{"formula": "polar tetragonal (P4mm) BaTiO₃(001) slab between the (001) faces of two short-circuited platinum electrodes", "case": "17 cation planes thick, ending in TiO2, fcc Pt strained to fit the film, abrupt single-domain model, with Al in place of all the outermost cations at its top interface, polarized toward the top interface, reached by spontaneous reversal from the opposite polarity", "xc": "r²SCAN+rVV10", "remark": "not checked against measurements; carriers spilled into the film in r2SCAN+rVV10, so barriers and fields reflect a pinned band edge, not the interface", "out-of-plane zero-field polarization of the structure in the film's middle [μC/cm²]": 27.4, "electric displacement field in the film's middle [μC/cm²]": 26.6}
{"formula": "short-circuited MoSi₂(110)/wurtzite ZnO(0001)/MoSi₂(110) capacitor", "case": "t = 8 cation planes, tetragonal MoSi₂ electrodes strained to the film, ideal abrupt interfaces, single-domain", "xc": "r²SCAN+rVV10", "remark": "not checked against measurements; the electrode is strained by up to 5.6%; carriers spilled into the film in r2SCAN+rVV10, so barriers and fields reflect a pinned band edge, not the interface", "out-of-plane zero-field polarization of the structure in the film's middle (counted from the layered hexagonal structure) [μC/cm²]": 87.8, "electric displacement field in the film's middle [μC/cm²]": 90.0}